Calculated properties

## trigonal Re3La2O9 (space group #165)
HSE06 hybrid DFT results
calculated band gap: 2.48 eV

## monoclinic V5Mg11O16 (space group #6)
r²SCAN+U results
formation energy: -2.76 eV/atom

## orthorhombic V2NiO4 (space group #74), double counting: fixed, bands: pbesol, kelvin: 600
PBEsol+DMFT at 600 K with a fixed double counting, paramagnetic results
paramagnet's largest lasting local moment along one axis by DMFT: 1.91 μB
largest instantaneous local moment along one axis by DMFT: 2.18 μB

## orthorhombic PdNbS3 (space group #51)
r²SCAN+rVV10 results
volume: 19.3 Å³/atom

## triclinic RuCaSb2Te6 (space group #2)
r2SCAN meta-GGA results
formation energy: -0.32 eV/atom

## monoclinic SrB2TeO6 (space group #14), spin-paired calculation
r2SCAN meta-GGA results
formation energy: -2.34 eV/atom

## rhombohedral Os5Mo2Th3 (space group #166)
r2SCAN meta-GGA results
formation energy: -0.01 eV/atom

## cubic RuHfPo (space group #216)
r2SCAN meta-GGA results
formation energy: -0.41 eV/atom